HfTaNbC3 (P3m1) by HSEsol+SOC => computed band gap 0.00 eV
Al4YZn (Immm, #71) by HSEsol+SOC => computed band gap 0.00 eV